DFT results

MACE-MPA-0 (machine-learned potential) run on TaRuCoGa (space group F-43m), neutral Ru vacancy, 32-atom cell, from the pure elements finished: defect formation enthalpy ΔH_f = 1.3 eV
PET-OMAD-S (machine-learned potential) run on trigonal Al6ZnAg3 (space group No. 164) (remark: without LO-TO splitting) finished: highest optical phonon frequency at Γ = 348 cm⁻¹
BEEF-vdW run on MoPt9In2 (space group P4/mmm), neutral Pt vacancy (site 2 of 4), 24-atom cell finished: DOS within ~0.4 eV of E_F = 0.632 states/eV per atom
DFT-HSE06 run on Zr3Rh2AuAl3 (space group P-62m), neutral Au-on-Zr antisite, 27-atom cell finished: DOS within ~0.4 eV of E_F = 0.358 states/eV per atom
optB88-vdW run on Mg2AuAg (space group P4/mmm) finished: DOS within ~0.4 eV of E_F = 0.271 states/eV per atom
r2SCANh run on wolframite TaInO4, Ni_Ta defect, 1 out of 4 finished: computed widest DOS gap near the Fermi level E_F = 2.252 eV, computed E_gap (HOMO-LUMO) = 0.514 eV, cell spin magnetic moment = 1 Bohr magnetons, highest spin moment of any atom = 0.421 Bohr magnetons
PET-OMat-S (machine-learned potential) run on orthorhombic Co3InAu2Ni10 (space group No. 47) finished: polycrystalline transverse sound velocity = 2.548 km s⁻¹, elastic Debye temperature θ_D = 367.7 K
DFT-PBEsol run on scheelite-type MoCaO4 finished: elastic constant C44 = 34.03 GPa, Poisson's ratio (Hill) = 0.301, longitudinal sound velocity v_l (polycrystalline) = 5.522 km s⁻¹, polycrystalline transverse sound velocity = 2.944 km s⁻¹, elastic Debye temperature θ_D = 419.1 K; vs observed: C44 = 36.9 GPa (tetragonal 4/m, single crystal), Poisson's ratio = 0.291 (293 K, Hill average from single-crystal elastic constants), longitudinal speed of sound = 5.634 km/s (293 K, Hill average from single-crystal elastic constants), transverse speed of sound = 3.066 km/s (tetragonal, single crystal, 298 K, Hill average of single-crystal constants, adiabatic, ultrasonic pulse), Debye temperature = 432.8 K (298 K, from elastic constants, Hill average from single-crystal elastic constants, ultrasonic pulse)